We ran r²SCAN+rVV10 on a neutral Br interstitial in Cs2SrMnBr6 in P-3m1 (30-atom cell, from the pure elements) (remark: doubtful: it includes the strain energy of another functional's geometry) and found that its formation energy is -0.26 eV.

We ran PET-MAD-S 1.6 (machine-learned potential) on Zn2Cd3Te3Se2 in Cm, no. 8 and found that its bulk modulus is 44 GPa.

We ran r²SCAN on SrCuAs in P-6m2 and found that its formation energy is -0.92 eV/atom.

We ran PBEsol on Au2Ni3CoMn2N in Fmm2, no. 42 and found that its volume is 11.7 Å³/atom.

We ran MACE-MPA-0 (machine-learned potential) on the (001) surface of Pd4Ag in Immm (20.8 Å film) and found that its surface energy is 1.55 J/m2.

When Li9Si2Ge in Immm is calculated with r²SCAN, the formation energy is -0.28 eV/atom.

We ran r²SCAN on TlHgInBr6 (thallium mercury indium bromide) in P312, no. 149 and found that its density is 5.218 g/cm³, its mean distance to the nearest neighbour is 2.785 Å, its lattice constant a is 7.138 Å and its mean distance from Br to its 2 nearest neighbours is 2.767 Å.

When TaIr in P4/mmm is calculated with PBEsol (remark: without LO-TO splitting), the highest zone-center phonon frequency is 179 cm-1.

When nickel substituting for cobalt in YTi2Co2 intermetallic in I4/mmm, no. 139 (1 in 10) is calculated with HSE06, the density of states within about 0.4 eV of the Fermi level is 0.607 states/eV per atom.

We ran PBEsol on Cr3MnO8 in Cm and found that its formation energy is -1.82 eV/atom.

When the (010) surface of PtSbAs in P21/c (9.4 Å film) is calculated with r²SCAN, the work function is 4.94 eV.

When CsLiFeS2 in Cmme is calculated with r²SCAN, the net spin moment of the cell is 24 μB and the largest spin moment on one atom is 3.399 μB.

We ran PBEsol on the (100) surface of ScRu2P2 (scandium ruthenium phosphide) in I4/mmm, no. 139 (4.0 Å film) and found that its work function is 4.69 eV.

We ran LDA on neutral antisite scandium on the yttrium sublattice (site 2 of 2) in YScInN3 (yttrium scandium indium nitride) in C2, no. 5 (48-atom cell, from the pure elements) (remark: doubtful: it includes the strain energy of another functional's geometry) and found that its formation energy is -0.07 eV.

We ran PBEsol on InTeS in P21/c, no. 14 and found that its volume is 27.1 Å³/atom.

We ran PBEsol on Sc2CrCo3 intermetallic in C2/m, no. 12 and found that its density is 6.618 g/cm³, its mean distance to the nearest neighbour is 2.505 Å and its mean distance from Cr to its 8 nearest neighbours is 2.566 Å.